Computed values

Task: estimate the ωB97X-D3(BJ) result for the oxidative addition reaction [Rh(acac)] + CH3OH → [RhH(CH3O)(acac)] in the gas phase (acac: acetylacetonate) (remark: a ground state's spin is unsure).
Answer: ΔS‡(298 K, 1 bar) relative to separated reactants on the singlet surface -188.2 J/(mol K) and zero-point energy correction to the activation enthalpy from separated reactants (singlet pathway) -6.1 kJ/mol

Task: estimate the ωB97X-D3(BJ) result for the gas-phase abstraction Ir(EtCp)(chd) + CH3 → Ir(cyclo[C(CHCH3)CHCHCHCH])(chd) + CH4 (chd: 1,3-cyclohexadiene).
Answer: ΔS‡ (298 K, 1 bar, doublet path, vs. separated reactants) -136.7 J/(mol K) and ZPE correction to the doublet barrier height measured from the isolated reactants -3.6 kJ/mol

Q: What does ωB97X-D3(BJ) (ωB97X-V for some structures) give for the gas-phase reaction Ru(C6H6) + Si(OH)4 → RuH(OSi(OH)3)(C6H6) (second reactant: a molecular model of a silanol, in a model with no Si-H; surface modeled: silica) (remark: another of the model's groups binds in the highest saddle, which may lie too low)?
A: The Δ‡S at 298 K and 1 bar (triplet path, vs. separated reactants) is -150.6 J/(mol K) and the zero-point correction to the triplet barrier height measured from the separated reactants is -7.9 kJ/mol.

Q: What does ωB97X-D3(BJ) give for the protonolysis reaction MoCl4(g) + CH3OH(g) → Mo(CH3O)Cl3(g) + HCl(g)?
A: The Δ‡S at 298 K and 1 bar (triplet path, vs. separated reactants) is -146.4 J/(mol K) and the zero-point correction to the triplet barrier height measured from the separated reactants is -9.2 kJ/mol.

Q: What does ωB97X-D3(BJ) give for the gas-phase abstraction Ru(dmbd)(CO)3 + OH → Ru(CH3C(CH2)C(CH2)CH2)(CO)3 + H2O (dmbd: 2,3-dimethylbutadiene)?
A: The ΔS‡ (298 K, 1 bar, doublet path, vs. separated reactants) is -134.1 J/(mol K) and the ZPE correction to the doublet barrier height measured from the isolated reactants is -5.3 kJ/mol.

Task: estimate the ωB97X-D3(BJ) result for the gas-phase protolysis Pt(MeCp)(CH3)3 + N2H4 → Pt(NH2NH)(CH3)3 + MeCpH (MeCpH: 1-methylcyclopentadiene).
Answer: ΔS‡(298 K, 1 bar) relative to separated reactants on the singlet surface -188.3 J/(mol K) and zero-point energy correction to the activation enthalpy from separated reactants (singlet pathway) -2.0 kJ/mol

Task: estimate the ωB97X-D3(BJ) result for the protonolysis reaction TaF5(g) + HCl(g) → TaClF4(g) + HF(g).
Answer: ΔS‡(298 K, 1 bar) relative to separated reactants on the singlet surface -140.4 J/(mol K) and zero-point energy correction to the activation enthalpy from separated reactants (singlet pathway) 1.0 kJ/mol

Task: estimate the ωB97X-D3(BJ) result for the gas-phase reaction HfI4 + Si(OH)(CH3)(OSiH3)2 → Hf(OSi(CH3)(OSiH3)2)I3 + HI (second reactant: a molecular model of a silanol beside a methyl; surface modeled: a low-k organosilicate) (remark: another of the model's groups binds in the highest saddle, which may lie too low).
Answer: ΔS‡(298 K, 1 bar) relative to separated reactants on the singlet surface -209.8 J/(mol K) and zero-point energy correction to the activation enthalpy from separated reactants (singlet pathway) -8.7 kJ/mol